Within r2SCAN meta-GGA, an In atom (bonded to 6 O; 2.78 Å from the defect) at interstitial H (charge +1; as a hydroxyl; nearest metals In at 2.8 Å, In at 2.8 Å, Ga at 2.8 Å, In at 2.9 Å and Ga at 2.9 Å) in low-density a-InGaZnO4 model with ρ = 4.75 g·cm⁻³ (remark: such values missed their lab check, which had only other elements; a learned potential made the glass) is found to have a ¹¹⁵In NMR quadrupolar coupling parameter C_Q of 219 MHz and a quadrupolar asymmetry parameter η_Q of 0.67.

Within PBEsol on HSE06 geometries, a vacancy of O next to a vacancy of O in alpha-quartz GeO2 (P3121) (charge -1, spin 1/2, about C2 symmetry, nucleus: Ge with 3 O at 1.80 to 1.82 Å, 2.74 Å from the atom with the most spin, mean of 2 alike) is found to have an e²qQ/h of ⁷³Ge of 39.5 MHz and a Voronoi spin population of the atom of 0.162 electrons.

Within vdW-DF2, EtNH2 adsorbed on bare RuAl(110) (coverage 1.00 per nm², intact) is found to have a d_min(N_ads-Ru_surf) of 2.36 angstrom.

Within r2SCAN meta-GGA, a Si antisite on the N site next to Si-site Al (Si_N–Al_Si) in beta-N4Si3 (#176) (charge +2, C1 symmetry, local vibrational mode: the 3rd highest of 3, mostly of atoms other than the defect's Al, in a phonon gap) (remark: may lie within the host's longitudinal optical band) is found to have a squared amplitude of the normalised mass-weighted eigenvector on one N atom at a distance of 2.06 Å from the defect Al of 0.35, a kinetic energy distribution (KED) fraction for one nitrogen atom in the vicinity of the defect of 0.29 and a squared amplitude of the normalised mass-weighted eigenvector on one N atom at a distance of 1.89 Å from the defect Al of 0.04.

the reaction 8 AlH3(N(CH3)3)(g) + RuCl2(CO)3(g) → RuAl6(s) + 2 AlCl(g) + 8 N(CH3)3(g) + 3 CO(g) + 12 H2(g) was studied in CCSD(T) with measured sublimation enthalpies and rev-vdW-DF2's formation energy of the solid, where its reaction enthalpy ΔH at T = 298 K equals 0.51 eV.

Within DFT (PBEsol), H diffusion along the coincidence interface of Rh(111) with Al-terminated α-Al2O3(0001) (matched at 3:1 surface cells, rotated by 30°, Al2O3 strained by -2.2% and -2.2%) (remark: the same calculation in r2SCAN missed its lab check; an idealized interface; the cell's two interfaces act on each other across the thin layer) is found to have a migration activation energy E_m of the H interstitial along [-101] of 0.31 eV and a migration activation energy E_m of the H interstitial along [1-21] of 0.31 eV.

I adatom on Co/Si-terminated CoSi(100) was studied in rev-vdW-DF2, where its d_min(I–Co), adsorbate I to surface Co equals 2.57 angstrom and its d_min(I–Si), adsorbate I to surface Si equals 2.76 angstrom.

Sn-site Si (Si_Sn) in alpha-OSn (#129) was studied in r2SCAN+rVV10, where its Q_Bader(Si), q = +1 equals 2.45 e.

W_3/Si0.5Ge0.5(100)-(2×1) with each surface dimer atom capped by one H (lowest form found, including any reaction with the surface) was studied in r2SCAN+rVV10 (remark: this method missed its lab check; an atom lies within the surface; it reacts with the surface, and a lower structure may well be missing), where its energy gain per atom on clustering of isolated adatoms (positive if clustering is favorable) equals 1.65 eV, its energy per atom above the bulk-metal reference equals 2.58 eV and its binding energy per atom relative to free atoms (positive = bound) equals 5.78 eV.

Within RPBE, diffusion of Cr along the boundary of a Σ7 (321)[-111] symmetric tilt bicrystal of fcc Au (remark: the same calculation in r2SCAN missed its lab check; may depend on the cell's width) is found to have a migration barrier of the Cr_Au–V_Au complex in the [1-45] direction of 0.56 eV, a Cr interstitial/interstitialcy migration energy, [-111] direction of 0.56 eV and a Cr interstitial/interstitialcy migration energy, [1-45] direction of 0.56 eV.

Cu on Zn's site next to F on O's site in wurtzite ZnO (P63mc) (charge +1, spin 1/2, about Cs symmetry, nucleus: O with 1 Cu at 1.90 Å and 3 Zn at 1.99 to 2.00 Å, 1.9 Å from the atom with the most spin) was studied in PBEsol on HSE06 geometries, where its Fermi contact hyperfine coupling a_iso of ¹⁷O equals -33.6 MHz, its ¹⁷O dipolar hyperfine coupling T (A∥ = a_iso + 2T) equals -22.1 MHz, its ¹⁷O quadrupole coupling constant equals -2.81 MHz and its Voronoi spin population of the atom equals 0.136 electrons.

the gas-phase ion-pair formation e⁻ + AlMe(SiMe3) → AlMe⁺ + SiMe3⁻ + e⁻ was studied in r2SCAN-D4//ωB97X-D3(BJ) (remark: not checked against measurements), where its thermochemical threshold at 0 K equals 8.43 eV.

An O atom (of a hydroxyl; neighbours Ga at 1.84 Å (which has 4 O), In at 2.17 Å (6 O); H at 0.997 Å; 1.0 Å from the defect) at interstitial H (charge +1; as a hydroxyl; nearest metals Zn at 2.4 Å, Ga at 2.4 Å, In at 2.7 Å, Zn at 3.1 Å and In at 3.1 Å) in amorphous In-Ga-Zn-O (In:Ga:Zn = 1:3:2) (1 eV broadening, energy scale calibrated to ZnO's measured peak) was studied in r2SCAN with a full core hole (remark: such values missed their lab check; a learned potential made the glass), where its O K-edge onset energy (σ = 0.25 Mb) equals 533.09 eV, its centroid energy of the O K-edge absorption spectrum between 528 and 548 eV equals 539.83 eV, its energy position of peak 1 of 3 in the O K-edge X-ray absorption near-edge structure equals 535.5 eV, its E_peak (O K-edge XAS, 2nd of 3 peaks) equals 539.8 eV and its O K-edge photoabsorption peak location (no. 3 of 3) equals 544.6 eV.

A C interstitial (C_i) in wurtzite InN (in the growth that favours it most, with chemical potentials relative to the elements of 0 eV for C) was studied in r2SCAN with HSE06 band edges + a hydrogenic model with r2SCAN's band mass (remark: an unsure finite-size correction; a lower state may be missing; not checked against measurements), where its defect formation energy of the +3 charge state for E_F at the valence band edge equals -0.05 eV, its defect formation energy of the +2 charge state for E_F at the valence band edge equals 0.58 eV, its defect formation energy of the +1 charge state for E_F at the valence band edge equals 1.24 eV and its defect formation energy of the 0 charge state for E_F at the valence band edge equals 1.91 eV.

Within LAK on r2SCAN geometries, an O atom (bonded to 2 In and 2 Zn at 2.01 to 2.22 Å) in amorphous In-Ga-Zn-O (In:Ga:Zn = 4:1:1) (defect-free, quenched sample 2) (remark: such values missed their lab check; a learned potential made the glass) is found to have a ¹⁷O quadrupolar coupling constant C_Q of -2.04 MHz.

the first transition state in the aqueous oxidation of the Si-H bond of Si(OSiH3)3-H (a cluster model of silicon's native oxide) by H2O2 (3 further explicit waters, etchant at 1 mol/L, multistep oxidation; at this point: Si-O forms and 2 H transfers) was studied in ωB97M-V/SMD//B3LYP-D4, where its Wiberg bond order (WBO) of the silicon–hydrogen bond to the leaving group equals 0.80, its IAO net charge q(Si) of the central atom equals 1.60 e, its net atomic charge of the leaving H from IAO population analysis equals -0.23 e and its bond order (Wiberg) of the nascent Si–O bond equals 0.47.

The etch step (*Si)2SiF2 + H2O(g) → (*Si)SiF2(OH) + *SiH (H2O breaking the Si-Si back bond; once the site has reacted with 1 F2) on Si(100)(2×1) with two F atoms per dimer (one on each Si) (1.18 nm² cell) was studied in transition-state theory on HSE06-D3(BJ)//r2SCAN+rVV10 with a ωB97M-V cluster correction (remark: r2SCAN+rVV10 missed its lab check on barriers), where its decadic logarithm of the barrier-crossing frequency per vacant site in s⁻¹ from the gas at 1 Torr and 25 °C equals -8.9, its decadic logarithm of the barrier-crossing frequency per vacant site in s⁻¹ from the gas at 1 Torr and 250 °C equals -4.4, its decadic logarithm of the barrier-crossing frequency per vacant site in s⁻¹ from the gas at 1 Torr and 600 °C equals -1.9, its log10 k (k in s⁻¹, reaction from the adsorbed state, 25 °C) equals -6.4, its log10 k (k in s⁻¹, reaction from the adsorbed state, 250 °C) equals 1.3 and its log10 k (k in s⁻¹, reaction from the adsorbed state, 600 °C) equals 5.3.

the elementary step TaBr5* + SiI3* → TaBr4* + SiBrI3* on Si-terminated TaSi2(10-12) was studied in optB88-vdW//rev-vdW-DF2 (remark: this method puts whole depositions too far uphill), where its reaction energy with each species adsorbed separately equals 0.65 eV.

The reaction Ru(tmm)(CO)3 → Ru(tmm)(CO)2* + CO (Ru(tmm)(CO)3 = tricarbonyl(trimethylenemethane)ruthenium) at a full inhibitor layer of acetylacetone (enol) (bound by Hacac + OH* → C5H7O2* + H2O; 3.0 per nm²) on hydroxylated m-ZrO2(-111), bridging OH coverage 4.5 nm⁻² (1.33 nm² cell, gas at 10 Pa) was studied in transition-state theory on ωB97M-V//r2SCAN+rVV10 (remark: not checked against measurements; from a constrained structure, not a true saddle; the final products' energy is unknown; with estimated vibrations), where its log10 of the site-normalized net reaction rate in s⁻¹ at 150 °C, with competing channels neglected equals -43.9, its log10 of the site-normalized net reaction rate in s⁻¹ at 250 °C, with competing channels neglected equals -35.7 and its log10 of the site-normalized net reaction rate in s⁻¹ at 350 °C, with competing channels neglected equals -30.0.

Within r2SCAN+rVV10//rev-vdW-DF2, the step in which adsorbed Rh(CH2CHCH2)(CO)2 and adsorbed H react to give adsorbed Rh(CO)2 and adsorbed CH3CHCH2 on Rh(211) (remark: this method puts whole depositions too far uphill; the slab's lower magnetic state isn't used) is found to have a reaction energy with each species adsorbed separately of 0.12 eV.

Within transition-state theory on rev-vdW-DF2//r2SCAN+rVV10, the reaction O-SiMe3* + GaMe3 → O-GaMe2* + SiMe4 (inhibitor's displacement; following O-H* + SiMe3(NMe2) → O-SiMe3* + HNMe2; the grafted Si is bonded to one O of the surface) on low-cristobalite SiO2(101) with 4.9 single silanol groups per square nanometre (1.63 nm² cell) (remark: not checked against measurements) is found to have a log10 of the surface reaction rate constant in s⁻¹, starting from the adsorbed state, at 100 °C of -22.2, a log10 of the surface reaction rate constant in s⁻¹, starting from the adsorbed state, at 200 °C of -15.0, a log10 of the surface reaction rate constant in s⁻¹, starting from the adsorbed state, at 300 °C of -10.3 and a log10 of the surface reaction rate constant in s⁻¹, starting from the adsorbed state, at 400 °C of -7.0.

the gas-phase dissociative ionization e⁻ + TeHPh → TePh + H⁺ + 2 e⁻ was studied in ωB97M-V//ωB97X-D3(BJ) (remark: not checked against measurements), where its thermochemical threshold at 0 K equals 16.05 eV.

Cu diffusion via vacancies in Ru (#194) (on Ru's site, paired with a vacancy of Ru) was studied in PBEsol on r2SCAN geometries (remark: not checked against measurements), where its migration energy for three-dimensional diffusion equals 2.17 eV, its highest transition-state energy among the impurity hops, referenced to the ground-state impurity–vacancy complex equals 1.33 eV and its binding energy of the solute–vacancy pair (positive values mean binding) equals 0.25 eV.

Within r2SCAN-D4//ωB97X-D3(BJ), gaseous AlH2I (name: dihydridoiodoaluminium) (remark: this method's mean absolute error is over its lab check's limit) is found to have an IP_vert of 9.63 eV.